{"formula": "ZrSSe stacked AbC BaC on a ZrS2 layer, its Se side down and S side up (Se-Zr-S)", "case": "stacking listed bottom to top, anions in uppercase, layers strained to a common in-plane lattice constant", "xc": "optB86b-vdW", "remark": "not checked against measurements; sensitive to the choice of valence shells", "energy difference relative to the AbC AcB stacking configuration [meV per unit cell]": 3.11, "d_int (distance between the layers' facing atomic planes) [Å]": 3.044}
{"formula": "Si(NCO)3⁻ + NCO channel of dissociative attachment to Si(NCO)4 in the gas phase", "xc": "CCSD(T)//ωB97X-D3(BJ)", "remark": "not checked against measurements", "0 K thermochemical limit for the reaction [eV]": 2.43}
{"formula": "Ru solute at the Σ5 (210)[001] STGB in bcc W", "case": "substitutional at W site, 1.11 solute atoms/nm²", "xc": "PBEsol + Landauer transport", "remark": "the same calculation in r2SCAN missed its lab check on pure metals' clean boundaries; may not be converged", "excess specific resistance relative to the clean boundary [fΩ m²]": -0.030, "specific resistance [fΩ m²]": 1.30, "average reflection probability R [%]": 54.9, "G/A (Landauer) [×10¹⁵ S/m²]": 0.4214}
{"formula": "α-cristobalite SiO2(101) with 4.9 single silanols per nm²", "case": "O atom (in C4H13N2O3Si; bonded to H and O; accepting an H bond from O, donating an H bond to O) of the adsorbed product of the step O-SiH(NMe2)2* + O3 → O-Si(NMe2)2(OOOH)* (earlier: SiH(NMe2)3 binds at O-H and loses NMe2 as HNMe2), coverage 0.61 per nm²", "xc": "PBEsol ΔSCF on r2SCAN+rVV10 geometries", "remark": "not checked against measurements; the product may have lower forms; less sure, as electrons probably drifted into a level that the hole pulls down", "O 1s core-level shift (CLS) from O bonded to O in the free O3 molecule [eV]": -2.03}
{"formula": "reaction IrCp(CO)2* + O* → IrCp(CO)* + CO2* on Ir(100)", "xc": "rev-vdW-DF2", "remark": "this method puts whole depositions too far uphill; an adsorbate's ring lies on the surface, and has nearly left its metal", "ΔE of reaction with adsorbates at infinite separation [eV]": 0.45}
{"formula": "hydroxylated hexagonal La2O3(0001), with 10.0 OH per nm²", "case": "C atom (in C9H24HfN3; bonded to 2 H, N and C; one of 3 alike) of the adsorbed product of the step O-H* + Hf(NEtMe)4 → O-Hf(NEtMe)3* + HNEtMe, coverage 0.83 per nm²", "xc": "HSE06 ΔSCF on r2SCAN+rVV10 geometries", "remark": "its lab check passed, but had no case like this; one of several forms of this termination; the surface is metastable, as it has a lower form; the product may have lower forms; a little less sure, as it converged slowly", "C 1s core ionization energy (relative to the vacuum level of the surface with no adsorbate, calibrated using one experimental peak) [eV]": 289.45}
{"formula": "gaseous GeCl(OMe)", "case": "name: chloro(methoxo)germanium", "xc": "binary-encounter-Bethe (BEB) theory on G0W0 levels//ωB97X-D3(BJ)", "remark": "not checked against measurements", "total electron ionization cross section at 100 eV [Å²]": 11.3, "total electron ionization cross section at 200 eV [Å²]": 8.82, "total electron ionization cross section at 500 eV [Å²]": 5.11, "total electron ionization cross section at 1000 eV [Å²]": 3.08}
{"formula": "short-circuited CoSi2/o-Hf0.5Zr0.5O2/CoSi2 heterostructure (polar Pca2_1 phase, Si-terminated electrodes, all layers (001)-oriented)", "case": "8 cation planes thick, ordered alloy, fluorite-type CoSi2 strained to fit the film, abrupt single-domain model, polarization counted from cubic fluorite, with 1/2 N added for each outermost cation at its top interface, polarized toward the top interface", "xc": "PBEsol with a finer k-mesh on r2SCAN+rVV10 geometries", "remark": "not checked against measurements; the electrode is strained by up to 5.1%; includes any change in the interface's reconstruction", "uncorrected N incorporation energy at the stoichiometric interface, referenced to N2 at 0 K [eV per N added]": -0.69}